DFT results

crystal  system  theory  remark  bond dissociation energy at 0 K [eV]
the gas-phase dissociation SiMe(SiH3) → SiMe + SiH3  -  PBE0-D3(BJ)//ωB97X-D3(BJ)  not checked against measurements  2.52
C4H2(g) dissociating to C2H(g) + C2H(g)  parent molecule: butadiyne  r²SCAN-D4//ωB97X-D3(BJ)  not checked against measurements  6.98
splitting of a free CFClBrI molecule into neutral CClBrI and F fragments  -  B2GP-PLYP-D3(BJ)//ωB97X-D3(BJ)  not checked against measurements  4.28
the gas-phase dissociation TiMeCl2 → TiCl2 + CH3  -  r²SCAN-D4//ωB97X-D3(BJ)  not checked against measurements  2.51
unimolecular gas-phase decomposition of C2H5 to CH3 + CH2  parent molecule: ethyl radical  CCSD(T)//ωB97X-D3(BJ)  not checked against measurements  4.20
gas-phase dissociation Hf(NMe2)3(OH) → Hf(NMe2)3 + OH  -  B2GP-PLYP-D3(BJ)//ωB97X-D3(BJ)  not checked against measurements  5.82
splitting of a free ZnCl2(CO) molecule into neutral ZnCl(CO) and Cl fragments  -  r²SCAN-D4//ωB97X-D3(BJ)  not checked against measurements; a ligand is only loosely held, with no true bond  4.46
gas-phase dissociation BMe2(O2CH) → BMe(O2CH) + CH3  -  B2GP-PLYP-D3(BJ)//ωB97X-D3(BJ)  not checked against measurements  3.36
splitting of a free InHI molecule into neutral InH and I fragments  -  r²SCAN-D4//ωB97X-D3(BJ)  not checked against measurements  1.85
the gas-phase dissociation CaMe2 → CaMe + CH3  -  B2GP-PLYP-D3(BJ)//ωB97X-D3(BJ)  not checked against measurements  2.01
gas-phase dissociation GaMe2(CH2SiMe3) → GaMe2 + CH2SiMe3  -  B2GP-PLYP-D3(BJ)//ωB97X-D3(BJ)  not checked against measurements  3.31
the gas-phase dissociation Ta(OMe)2 → Ta(OMe) + OCH3  -  r²SCAN-D4//ωB97X-D3(BJ)  not checked against measurements; a ground state's spin is unsure  5.54
gas-phase dissociation RhCp(PF3) → Rh(PF3) + Cp  -  ωB97M-V//ωB97X-D3(BJ)  not checked against measurements; a ground state's spin is unsure  2.78
gas-phase dissociation ZnMe(OiPr) → ZnMe + OiPr  -  B2GP-PLYP-D3(BJ)//ωB97X-D3(BJ)  not checked against measurements  3.86
gas-phase dissociation SiI(NMe2)3 → SiI(NMe2)2 + NMe2  -  B2GP-PLYP-D3(BJ)//ωB97X-D3(BJ)  not checked against measurements  4.08
gas-phase dissociation GeCl2(NCMe) → GeCl(NCMe) + Cl  NCMe: acetonitrile  B2GP-PLYP-D3(BJ)//ωB97X-D3(BJ)  not checked against measurements  4.01
the gas-phase dissociation RhCl3 → RhCl2 + Cl  -  PBE0-D3(BJ)//ωB97X-D3(BJ)  not checked against measurements; a ground state's spin is unsure  2.00
splitting of a free As2H4 molecule into neutral AsH2AsH and H fragments  parent molecule: diarsane  ωB97M-V//ωB97X-D3(BJ)  not checked against measurements  3.03
gas-phase dissociation HfCpH2 → HfH2 + Cp  -  CCSD(T)//ωB97X-D3(BJ)  not checked against measurements  4.79
the gas-phase dissociation IrMe(CO)4 → IrMe(CO)3 + CO  -  B2GP-PLYP-D3(BJ)//ωB97X-D3(BJ)  not checked against measurements  0.98
gas-phase dissociation InCpMe → InMe + Cp  -  r²SCAN-D4//ωB97X-D3(BJ)  not checked against measurements  1.28
gas-phase dissociation Mo(NtBu)2(NH2) → Mo(NtBu)2 + NH2  -  ωB97M-V//ωB97X-D3(BJ)  not checked against measurements; a ground state's spin is unsure  4.08
gas-phase dissociation GaCl(NEtMe) → GaCl + NEtMe  -  B2GP-PLYP-D3(BJ)//ωB97X-D3(BJ)  not checked against measurements  0.91
splitting of a free CClBrI molecule into neutral CClBr and I fragments  -  r²SCAN-D4//ωB97X-D3(BJ)  not checked against measurements  1.83